Computed values

Pb4SnS2Te3 (#166) / r2SCAN / ΔEf -0.49 eV/atom
FeCo2Ni (#123), (110) slab, 6.9 Å thin film / WC (remark: doubtful: it includes the strain energy of another functional's geometry) / γ_surf 2.74 J m-2